Computed values

Within MACE-MPA-0 (machine-learned potential), YMn6Sn2Si2Ge2 (P6/mmm) is found to have an elastic constant C$_{44}$ of 77.16 GPa, a frequency of the highest optical mode at Γ in the computed cell of 307.4 cm^-1, an YMn$_6$Sn$_4$Ge$_2$–YMn$_6$Si$_4$Ge$_2$ mixing energy (P6/mmm endmembers as reference) of 61.92 meV per atom, a Poisson's ratio (Voigt–Reuss–Hill average) of 0.225, a v$_L$ (polycrystal) of 5.559 km s⁻¹ and a S-wave velocity of the polycrystalline material of 3.311 km s⁻¹.
Ti$_2$ZrCN$_2$ (I4/mmm, no. 139) was studied in PET-OMAD-S (machine-learned potential), where its elastic constant C$_{44}$ equals 127.7 GPa, its Poisson's ratio (Voigt–Reuss–Hill average) equals 0.235, its v$_L$ (polycrystal) equals 8.739 km s⁻¹, its S-wave velocity of the polycrystalline material equals 5.145 km s⁻¹ and its θ$_D$ from elastic constants equals 775.2 K.
Within PET-OMAD-S (machine-learned potential), Li$_4$BaN$_2$ (I4$_1$/amd, no. 141) is found to have an elastic constant C$_{44}$ of 13.82 GPa, a Poisson's ratio (Voigt–Reuss–Hill average) of 0.305, a v$_L$ (polycrystal) of 5.121 km s⁻¹, a S-wave velocity of the polycrystalline material of 2.712 km s⁻¹ and a θ$_D$ from elastic constants of 369.1 K.
Within PET-OMat-S (machine-learned potential), magnesium germanium nitride (R3m, no. 160) is found to have an elastic constant C$_{44}$ of 55.80 GPa, a Poisson's ratio (Voigt–Reuss–Hill average) of 0.265, a v$_L$ (polycrystal) of 7.204 km s⁻¹, a S-wave velocity of the polycrystalline material of 4.077 km s⁻¹ and a θ$_D$ from elastic constants of 584.4 K.
Within PBE, ordered Rb$_{0.5}$K$_{0.5}$Br (P4/mmm, no. 123) is found to have an elastic constant C$_{44}$ of 3.05 GPa, a Poisson's ratio (Voigt–Reuss–Hill average) of 0.306, a v$_L$ (polycrystal) of 2.635 km s⁻¹, a S-wave velocity of the polycrystalline material of 1.392 km s⁻¹ and a θ$_D$ from elastic constants of 141.7 K.
CaAgP (P$\bar{6}$2m, no. 189) was studied in PBEsol (remark: doubtful), where its elastic constant C$_{44}$ equals 51.08 GPa, its Poisson's ratio (Voigt–Reuss–Hill average) equals 0.246, its v$_L$ (polycrystal) equals 5.229 km s⁻¹, its S-wave velocity of the polycrystalline material equals 3.034 km s⁻¹ and its θ$_D$ from elastic constants equals 374.6 K.
MnFeNi2 (I-4m2) was studied in MACE-MPA-0 (machine-learned potential), where its elastic constant C$_{44}$ equals 115.5 GPa, its Poisson's ratio (Voigt–Reuss–Hill average) equals 0.270, its v$_L$ (polycrystal) equals 5.807 km s⁻¹, its S-wave velocity of the polycrystalline material equals 3.260 km s⁻¹ and its θ$_D$ from elastic constants equals 476.6 K.
Hf$_2$N$_2$S (P6$_3$/mmc, no. 194) was studied in SevenNet-l3i5 (machine-learned potential), where its elastic constant C$_{44}$ equals 62.05 GPa, its Poisson's ratio (Voigt–Reuss–Hill average) equals 0.332, its v$_L$ (polycrystal) equals 5.075 km s⁻¹, its S-wave velocity of the polycrystalline material equals 2.543 km s⁻¹ and its θ$_D$ from elastic constants equals 349.7 K.
GaAl$_5$P$_3$As$_3$ (P3m1, no. 156) was studied in PET-OMAD-S (machine-learned potential), where its elastic constant C$_{44}$ equals 34.60 GPa, its Poisson's ratio (Voigt–Reuss–Hill average) equals 0.276 and its Vickers hardness predicted by an empirical model equals 5.940 GPa.
ordered Si$_{0.5}$Ge$_{0.4}$Sn$_{0.1}$ (R3m, no. 160) was studied in GFN1-xTB (tight binding), where its elastic constant C$_{44}$ equals 29.82 GPa, its Poisson's ratio (Voigt–Reuss–Hill average) equals 0.299 and its Vickers hardness predicted by an empirical model equals 5.146 GPa.
Ti$_4$CrFe$_2$Ni (R3m, no. 160) was studied in PET-OMat-S (machine-learned potential), where its elastic constant C$_{44}$ equals 79.05 GPa, its Poisson's ratio (Voigt–Reuss–Hill average) equals 0.324, its v$_L$ (polycrystal) equals 6.277 km s⁻¹, its S-wave velocity of the polycrystalline material equals 3.200 km s⁻¹ and its θ$_D$ from elastic constants equals 451.7 K.
Within PET-OMat-S (machine-learned potential), ordered CdS$_{0.5}$Te$_{0.5}$ (P3m1, no. 156) is found to have an elastic constant C$_{44}$ of 11.39 GPa, a Poisson's ratio (Voigt–Reuss–Hill average) of 0.352, a v$_L$ (polycrystal) of 3.408 km s⁻¹, a S-wave velocity of the polycrystalline material of 1.628 km s⁻¹ and a θ$_D$ from elastic constants of 173.5 K.
Within SevenNet-0+D3(BJ) (machine-learned potential), Mo4S7Se (P3m1) is found to have an elastic constant C$_{44}$ of 9.60 GPa and a Poisson's ratio (Voigt–Reuss–Hill average) of 0.306.
Within PET-OMat-S+D3(BJ) (machine-learned potential), InAlS$_3$ (R3c, no. 161) is found to have an elastic constant C$_{44}$ of 28.83 GPa, a frequency of the highest optical mode at Γ in the computed cell of 373.2 cm^-1, a Poisson's ratio (Voigt–Reuss–Hill average) of 0.327, a v$_L$ (polycrystal) of 5.652 km s⁻¹, a S-wave velocity of the polycrystalline material of 2.864 km s⁻¹ and a θ$_D$ from elastic constants of 356.6 K.
Within r²SCAN, ScInO$_3$ (R32, no. 155) is found to have an elastic constant C$_{44}$ of 75.75 GPa, a Poisson's ratio (Voigt–Reuss–Hill average) of 0.319, a v$_L$ (polycrystal) of 7.104 km s⁻¹, a S-wave velocity of the polycrystalline material of 3.660 km s⁻¹ and a θ$_D$ from elastic constants of 529.4 K.
zinc silicon nitride (P3m1, no. 156) was studied in PET-OMAD-S (machine-learned potential), where its elastic constant C$_{44}$ equals 75.63 GPa.
Within PBEsol, In3P2As (I-4m2) is found to have an elastic constant C$_{44}$ of 40.03 GPa, a Poisson's ratio (Voigt–Reuss–Hill average) of 0.293, a v$_L$ (polycrystal) of 4.516 km s⁻¹, a S-wave velocity of the polycrystalline material of 2.443 km s⁻¹ and a θ$_D$ from elastic constants of 273.0 K.
Within PET-OMat-S (machine-learned potential), Al2NP (P3m1) is found to have an elastic constant C$_{44}$ of 53.94 GPa, a Poisson's ratio (Voigt–Reuss–Hill average) of 0.279, a Vickers hardness predicted by an empirical model of 8.879 GPa, a v$_L$ (polycrystal) of 8.441 km s⁻¹, a S-wave velocity of the polycrystalline material of 4.673 km s⁻¹ and a θ$_D$ from elastic constants of 625.0 K.
Within rigid-ion Morse (force field), ordered MgGe$_{0.5}$Si$_{0.5}$O$_3$ (R3, no. 146) is found to have an elastic constant C$_{44}$ of 63.84 GPa, a frequency of the highest optical mode at Γ in the computed cell of 892.4 cm^-1, a Poisson's ratio (Voigt–Reuss–Hill average) of 0.302, a v$_L$ (polycrystal) of 8.564 km s⁻¹, a S-wave velocity of the polycrystalline material of 4.559 km s⁻¹ and a θ$_D$ from elastic constants of 714.0 K.
LuB2C2 (P4/mbm) was studied in PET-MAD-S 1.6 (machine-learned potential), where its elastic constant C$_{44}$ equals 67.68 GPa, its Poisson's ratio (Voigt–Reuss–Hill average) equals 0.249, its v$_L$ (polycrystal) equals 6.329 km s⁻¹, its S-wave velocity of the polycrystalline material equals 3.660 km s⁻¹ and its θ$_D$ from elastic constants equals 566.0 K.
ordered In$_{0.4}$Ga$_{0.2}$Al$_{0.4}$P (R3m, no. 160) was studied in SevenNet-0 (machine-learned potential), where its elastic constant C$_{44}$ equals 25.88 GPa.
NbTe4 (P4/mcc) was studied in PBE, where its elastic constant C$_{44}$ equals 12.73 GPa, its Poisson's ratio (Voigt–Reuss–Hill average) equals 0.244, its v$_L$ (polycrystal) equals 3.017 km s⁻¹, its S-wave velocity of the polycrystalline material equals 1.756 km s⁻¹ and its θ$_D$ from elastic constants equals 185.9 K.
Within PET-OMAD-S (machine-learned potential), Mg$_2$Zn$_3$CdSSe$_5$ (P3m1, no. 156) is found to have an elastic constant C$_{44}$ of 13.65 GPa, a frequency of the highest optical mode at Γ in the computed cell of 323.6 cm^-1 and a Mg$_2$Zn$_4$SSe$_5$–Mg$_2$Cd$_4$SSe$_5$ mixing energy (P3m1 endmembers as reference) of 12.91 meV per atom.
Within PET-OMat-S (machine-learned potential), VNbCN (P3m1, no. 156) is found to have an elastic constant C$_{44}$ of 94.33 GPa.